Formula & Symmetry & Functional & Atomic volume [A^3/atom] \\
\hline
Se$_7$Si$_3$Te$_3$Tl$_8$ & P1 & HSE06+D3 & 29.6 \\
ordered Ba$_{0.2}$Ca$_{0.8}$Te & R$\bar{3}$m & r2SCAN+rVV10 & 34.0 \\